Computed values

RPBE run on titanium substituted on a Si site at the CSL interface between C54-type TiSi₂(001) and N-terminated TiN(111), antisite coverage of one per 1.38 nm², surface unit cells matched 7:19, relative rotation 4.2°, -3.1% and -3.6% strain on TiN, a < b < c setting (remark: not checked against measurements; an idealized interface, with no sites tried inside the TiN) finished: energy of the solute at its most stable segregation site minus that on a substitutional site in bulk TiSi₂ = -3.31 eV
r2SCAN run on Sn substituting for Ti at the (011) twin boundary in C54 TiSi2, substituting on the most open Ti site, one solute atom per 1.13 nm², with a the shortest axis and c the longest (remark: not checked against measurements) finished: segregation energy relative to a substitutional site in bulk TiSi₂ (negative = favorable segregation) = -0.84 eV
PBEsol run on Co_Si at the coherent C54-TiSi₂(001)/O-terminated SiO₂(0001) (α-quartz) interface, one solute in every 0.59 nm², 1:1 surface cells coincident, 0.1° twist, SiO₂ lattice strained by -2.9% and -3.4%, axes ordered from a (shortest) to c (longest) (remark: not checked against measurements; an idealized interface, with no sites tried inside the SiO2) finished: energy of the solute at its most stable segregation site minus that on a substitutional site in bulk TiSi₂ = -1.83 eV